Calculated properties

crystal	space group	case	functional	remark	result
Zn7Ba2F18	P-1, no. 2	negative charge carriers (e⁻)	HSE06 + SOC	-	S at carrier concentration 1e+18 cm⁻³ and T = 900 K -545 μV K⁻¹; S at carrier concentration 1e+19 cm⁻³ and T = 900 K -348 μV K⁻¹; S at carrier concentration 1e+20 cm⁻³ and T = 900 K -164 μV K⁻¹
IrSe2F	C2/m, no. 12	at 300 K	DFT-r2SCAN	-	lattice heat conductivity 15 W/m·K; lattice thermal conductivity κ_l in the absence of isotopic disorder 16 W/m·K; κ_lat (grain size 100 nm) 8.1 W/m·K; thermal diffusivity due to phonons 7.5 mm²/s; C_V 2.01 MJ/(m³ K); specific-heat-weighted anharmonic phonon linewidth in percent of frequency 0.73
antifluorite Mg2C	-	negative charge carriers (e⁻)	r2SCAN + SOC	The undoped crystal's own electrons and holes change the coefficient by 10 μV/K or more up to 10¹⁸ per cm³ at 900 K, and the second set's often at heavier doping and lower temperature too. Those values hang on the gap, and on giving electrons and holes the same relaxation time. r2SCAN usually makes a gap too narrow. HSE06 gives these bands a gap of 1.39 eV	maximum S²σ/τ at 300 K 6.9 ×10¹⁰ W/(m K² s); maximum S²σ/τ at 600 K 19 ×10¹⁰ W/(m K² s); maximum S²σ/τ at 900 K 34 ×10¹⁰ W/(m K² s)
A15 Mo3Ge	Pm-3n	-	DFT-r2SCAN	-	rms atomic displacement of molybdenum per Cartesian direction at 298 K 0.053 Å; rms atomic displacement of germanium per Cartesian direction at 298 K 0.061 Å